Q: What does LDA give for a neutral In vacancy in InCoSb (F-43m) (24-atom cell)?
A: The mean density of states in a window of roughly ±0.4 eV centred on EF is 0.918 states/eV per atom.

Task: estimate the HSE06 result for the (10-10) surface of magnesium indium arsenide MgIn2As2 (P6_3/mmc, hexagonal) (10.5 Å film) (remark: doubtful).
Answer: mean density of states in a window of roughly ±0.2 eV centred on EF 0.496 states/eV per atom